DFT results

r2SCAN predicts that strontium disilicide (P-3m1) has a density of 3.39 g/cm³, a cohesive energy of 4.13 eV/atom and a states at Fermi level of 0.18 per eV per atom. Experiment gives SrSi2 (cubic, P4332) a density of 3.35 g/cm³.
PBE predicts that HfLa2O4Te (P4/mmm) has a density of 7.61 g/cm³ and a cohesive energy of 6.72 eV/atom.
r2SCAN+rVV10 gives high-temperature tetragonal niobium oxyphosphate a density of 4.04 g/cm³ and a cohesive energy of 6.24 eV/atom.
r2SCAN+rVV10 gives Cs2P3 (Fmmm) a density of 3.40 g/cm³, an energy above competing phases of -59 meV/atom and a cohesive energy of 3.06 eV/atom.
r2SCAN gives Al5CuGd3 (P-62m) a density of 5.97 g/cm³, an energy above competing phases of 42 meV/atom, a cohesive energy of 4.25 eV/atom and a states at Fermi level of 0.43 per eV per atom.
r2SCAN predicts that MnCuLiSe2 (P3m1) has a density of 4.96 g/cm³ and a cohesive energy of 3.58 eV/atom.
r2SCAN predicts that MoWTa3C4 (R3m) has a density of 13.91 g/cm³, a cohesive energy of 8.01 eV/atom and a states at Fermi level of 0.34 per eV per atom.
r2SCAN+rVV10 gives Ba2BiF (P4/nmm) a density of 6.32 g/cm³, an energy above competing phases of 4 meV/atom and a cohesive energy of 4.31 eV/atom.